First-principles data

Compound; Space group; Case; Functional; Remark; Highest stable charge [e]; Lowest stable charge [e]
cubic ordered In0.75Al0.25As; P-43m, No. 215; Cu_In, ordered phase of the alloy; DFT-HSE06; this method missed its lab check; 0.00; -2
monoclinic tetraboron carbide (B4C); Cm, No. 8; Sn_C, Wyckoff 2a site, 6-fold coordinated by B, mean neighbour distance 1.74 Å; r2SCAN with HSE06 band edges; "a charge may not be stable; a further charge may be stable"; 0.00; -2